[PBEsol on HSE06 geometries] diamond cubic elemental silicon [Fd-3m], Fe_{i}-H_{i}, charge +2, spin 3/2, about Cs symmetry, nucleus: Si with 4 Si at 2.34 to 2.36 Å, 4.54 Å from the atom with the most spin: net spin within the atom's Voronoi cell = 0.016 electrons